| Crystal | System | Method | Remark | Force on the HfF₅ group directed back towards the surface at 17.8 fs [eV/Å] | Force on the HfF₅ group directed back towards the surface at 37.3 fs [eV/Å] | Force on the HfF₅ group directed back towards the surface at 58.3 fs [eV/Å] | Force on the HfF₅ group directed back towards the surface at 79.3 fs [eV/Å] | Force on the HfF₅ group directed back towards the surface at 101.8 fs [eV/Å] | Force on the HfF₅ group directed back towards the surface at 125.8 fs [eV/Å] |
|---|---|---|---|---|---|---|---|---|---|
| rearranged form of amorphous HfO2 with F, then modified (added HF: 6.7 per nm²) | recoil ejection of HfF5 from the surface, kick along the outward normal to the group HfF5 as a whole with ligands that it shared with its neighbours, which has 2 Hf-F and 3 F-Hf bonds to the surface and whose Hf lies 1.62 Å below the highest atom, 1.19 nm² cell at 0 K, one trajectory after a recoil of 12.83 eV | r²SCAN molecular dynamics | may be off, as the trajectory didn't conserve energy well; a learned potential made the glass | 5.24 | 3.20 | 0.96 | 0.62 | 0.91 | 0.72 |